{"formula": "Ti7VSi8", "sg": "Pmmm, orthorhombic", "case": "arsenic atom occupying a silicon lattice site (next to 4 Si, 7 Ti and 1 V), 1 in 16", "xc": "AM05", "density of electronic states g(E) within roughly 0.4 eV on either side of the Fermi level [states/eV per atom]": 0.671}
{"formula": "SnW2MoS8", "sg": "Pmm2, orthorhombic", "case": "indium atom occupying a tungsten lattice site (site 1 of 2), 1 in 4", "xc": "rVV10", "density of electronic states g(E) within roughly 0.4 eV on either side of the Fermi level [states/eV per atom]": 0.460}
{"formula": "Ru2NiCu", "sg": "P2/m", "case": "neutral Cu vacancy, 32-atom cell", "xc": "GGA-PBEsol", "density of electronic states g(E) within roughly 0.4 eV on either side of the Fermi level [states/eV per atom]": 1.304}
{"formula": "Ag7Cu2", "sg": "R-3", "xc": "SOGGA11", "remark": "doubtful", "density of electronic states g(E) within roughly 0.4 eV on either side of the Fermi level [states/eV per atom]": 0.250}
{"formula": "Ag2Cu", "sg": "P4/mmm", "xc": "GGA-PBEsol", "density of electronic states g(E) within roughly 0.4 eV on either side of the Fermi level [states/eV per atom]": 0.275}
{"formula": "CuLi4", "sg": "I4/m, tetragonal", "xc": "HSE", "density of electronic states g(E) within roughly 0.4 eV on either side of the Fermi level [states/eV per atom]": 0.335}
{"formula": "PtSTe", "sg": "C2/m, monoclinic", "case": "neutral sulfur-on-platinum antisite, 36-atom cell", "xc": "rVV10", "density of electronic states g(E) within roughly 0.4 eV on either side of the Fermi level [states/eV per atom]": 0.315}
{"formula": "MnPd2Ga", "sg": "P4/mmm", "case": "Zn substituting for Pd, 1 in 16", "xc": "BEEF-vdW", "density of electronic states g(E) within roughly 0.4 eV on either side of the Fermi level [states/eV per atom]": 0.546, "degree of spin polarisation around EF [%]": -55.24, "total magnetic moment per cell [μB]": 32.37, "maximum spin magnetic moment on a single atom [μB]": 3.782}
{"formula": "CaPdAu", "sg": "C2/m, monoclinic", "case": "cadmium atom occupying a gold lattice site, 1 in 12", "xc": "GGA-PBEsol", "density of electronic states g(E) within roughly 0.4 eV on either side of the Fermi level [states/eV per atom]": 0.362}
{"formula": "Ba3Sr3Ca8", "sg": "P-1, triclinic", "xc": "r2SCAN+rVV10", "density of electronic states g(E) within roughly 0.4 eV on either side of the Fermi level [states/eV per atom]": 1.254}
{"formula": "Ba5Pt2In", "sg": "Fmmm, orthorhombic", "case": "neutral barium vacancy (14-fold site), 32-atom cell", "xc": "rMS-RPBEl", "density of electronic states g(E) within roughly 0.4 eV on either side of the Fermi level [states/eV per atom]": 0.725}
{"formula": "Ca3Mg8La", "sg": "R3m, rhombohedral", "case": "neutral calcium interstitial, 48-atom cell", "xc": "GGA-PBEsol", "density of electronic states g(E) within roughly 0.4 eV on either side of the Fermi level [states/eV per atom]": 0.739}
{"formula": "Ta3Ir5", "sg": "Cmmm", "xc": "r²SCAN", "density of electronic states g(E) within roughly 0.4 eV on either side of the Fermi level [states/eV per atom]": 0.631}
{"formula": "SrMg2Rh2", "sg": "P4/mbm, tetragonal", "case": "neutral strontium vacancy, 30-atom cell", "xc": "LDA", "density of electronic states g(E) within roughly 0.4 eV on either side of the Fermi level [states/eV per atom]": 0.763}
{"formula": "NbCo2", "sg": "Fd-3m, cubic", "xc": "r²SCAN", "density of electronic states g(E) within roughly 0.4 eV on either side of the Fermi level [states/eV per atom]": 1.421}
{"formula": "Nb3GaC2", "sg": "P6_3/mmc, hexagonal", "case": "zirconium atom occupying a niobium lattice site (3-fold site), 1 in 24", "xc": "TM", "density of electronic states g(E) within roughly 0.4 eV on either side of the Fermi level [states/eV per atom]": 0.321}
{"formula": "RuGa2Al6", "sg": "P31m, trigonal", "case": "neutral ruthenium-on-aluminum antisite (13-fold site), 27-atom cell", "xc": "HSE", "density of electronic states g(E) within roughly 0.4 eV on either side of the Fermi level [states/eV per atom]": 0.270}
{"formula": "Cu3AsSe4", "sg": "P-43m, cubic", "xc": "MS-B86bl", "density of electronic states g(E) within roughly 0.4 eV on either side of the Fermi level [states/eV per atom]": 0.455}
{"formula": "Sc4Pt2AgCu", "sg": "R-3m, rhombohedral", "case": "neutral platinum vacancy, 32-atom cell", "xc": "HSE", "density of electronic states g(E) within roughly 0.4 eV on either side of the Fermi level [states/eV per atom]": 0.513}
{"formula": "La8SnSb3Te4", "sg": "R-3m", "xc": "GGA-PBEsol", "density of electronic states g(E) within roughly 0.4 eV on either side of the Fermi level [states/eV per atom]": 0.426}
{"formula": "Ag5InSn2", "sg": "I4/mmm, tetragonal", "case": "cadmium atom occupying an indium lattice site, 1 in 4", "xc": "BEEF-vdW", "density of electronic states g(E) within roughly 0.4 eV on either side of the Fermi level [states/eV per atom]": 0.316}
{"formula": "Co5Pt4Ni4", "sg": "I4/m", "xc": "r²SCAN", "density of electronic states g(E) within roughly 0.4 eV on either side of the Fermi level [states/eV per atom]": 0.904, "degree of spin polarisation around EF [%]": -71.38, "maximum spin magnetic moment on a single atom [μB]": 2.095}
{"formula": "ordered PtGe0.5Si0.5", "sg": "Pmc2_1, orthorhombic", "case": "neutral platinum vacancy (site 2 of 4), 32-atom cell", "xc": "r²SCAN", "density of electronic states g(E) within roughly 0.4 eV on either side of the Fermi level [states/eV per atom]": 0.252}
{"formula": "Zn3Al", "sg": "P4/mmm", "case": "neutral Zn-on-Al antisite, 32-atom cell", "xc": "GGA-PBEsol", "density of electronic states g(E) within roughly 0.4 eV on either side of the Fermi level [states/eV per atom]": 0.294}
{"formula": "Ta7Ru6B8", "sg": "P6/m, hexagonal", "case": "carbon atom occupying a boron lattice site (6-fold site), 1 in 16", "xc": "HSE", "density of electronic states g(E) within roughly 0.4 eV on either side of the Fermi level [states/eV per atom]": 0.286}
{"formula": "Zr2BiAs", "sg": "P6_3/mmc, hexagonal", "case": "cadmium atom occupying a bismuth lattice site, 1 in 8", "xc": "GGA-PBEsol", "density of electronic states g(E) within roughly 0.4 eV on either side of the Fermi level [states/eV per atom]": 0.446}
{"formula": "Lu8C3N", "sg": "R-3m, rhombohedral", "xc": "BEEF-vdW", "density of electronic states g(E) within roughly 0.4 eV on either side of the Fermi level [states/eV per atom]": 0.599}
{"formula": "CaRh2GaSi", "sg": "P4/nmm, tetragonal", "xc": "r²SCAN", "density of electronic states g(E) within roughly 0.4 eV on either side of the Fermi level [states/eV per atom]": 0.358}
{"formula": "YAlSi", "sg": "P31m, trigonal", "case": "neutral yttrium vacancy, 54-atom cell", "xc": "v2-sregTM", "density of electronic states g(E) within roughly 0.4 eV on either side of the Fermi level [states/eV per atom]": 0.424}
{"formula": "Y4ZnN3", "sg": "P6_3/mmc, hexagonal", "xc": "BEEF-vdW", "density of electronic states g(E) within roughly 0.4 eV on either side of the Fermi level [states/eV per atom]": 0.436}
{"formula": "Co3Si", "sg": "P6_3/mmc, hexagonal", "case": "ruthenium atom occupying a cobalt lattice site, 1 in 18", "xc": "r²SCAN", "density of electronic states g(E) within roughly 0.4 eV on either side of the Fermi level [states/eV per atom]": 1.075}
{"formula": "CuAl2-type AgIn2", "case": "sodium atom occupying a silver lattice site, 12.5% Na", "xc": "HSE", "density of electronic states g(E) within roughly 0.4 eV on either side of the Fermi level [states/eV per atom]": 0.358}